Simulation summary

Formula  Space group  System  Method  Remark  Result
FePt5Zn4 (110) surface  P4/mmm  7.9 Å film  r²SCAN  -  electronic DOS in a window of about ±0.2 eV centered on the Fermi energy 0.409 states/eV per atom; spin polarisation near the Fermi level -27.49 %; maximum atom-resolved spin moment 3.434 Bohr magnetons
TiTaMo3 (010) surface  Fmm2  9.1 Å film  HSE06  -  electronic DOS in a window of about ±0.2 eV centered on the Fermi energy 0.666 states/eV per atom
ZrTiPdIn (110) surface  P4mm  12.8 Å film  rev-vdW-DF2  -  electronic DOS in a window of about ±0.2 eV centered on the Fermi energy 0.988 states/eV per atom
Pd7Al3 (110) surface  C2/m  3.9 Å film  GGA-PBEsol  doubtful  electronic DOS in a window of about ±0.2 eV centered on the Fermi energy 0.395 states/eV per atom
Ti5Ge  Cmmm  -  GGA-PBEsol  -  electronic DOS in a window of about ±0.2 eV centered on the Fermi energy 1.143 states/eV per atom
Ti3Zn2O  -  (001) slab, about 8 Å thick (on the ordered crystal's own axes), with Cr for the outermost Ti  GGA-PBEsol  -  electronic DOS in a window of about ±0.2 eV centered on the Fermi energy 0.796 states/eV per atom; spin polarisation near the Fermi level 0.03 %; maximum atom-resolved spin moment 2.931 Bohr magnetons
Ta5Pt (100) surface  C2/m  4.8 Å film  HSE06  doubtful  electronic DOS in a window of about ±0.2 eV centered on the Fermi energy 0.717 states/eV per atom
ScRu3Sn2 (10-10) surface  P-3m1  7.8 Å film  GGA-PBEsol  -  electronic DOS in a window of about ±0.2 eV centered on the Fermi energy 0.791 states/eV per atom